Simulation summary

[DFT (PBE)] HfSn2O6 (space group #164): volume = 11.2 Å3/atom
[DFT (PBEsol)] Pb2HfSnO6 (space group #107): volume = 13.9 Å3/atom
[DFT (PBEsol)] PtNiAl3 (space group P3m1), -0.5% biaxial strain in the (11-20) plane: volume = 14.6 Å3/atom
[DFT (PBEsol)] TiSiC2 (space group #160), ε_biax = +2% in the (0001) plane (remark: without LO-TO splitting): ω_max(Γ) = 739 1/cm